First-principles data

| compound | symmetry | theory | magnetic moment per atom [μ_B/atom] |
|---|---|---|---|
| Br6 Cs2 Ge1 Mg1 | P6_3mc, no. 186 | r2SCAN+rVV10 | 0.00 |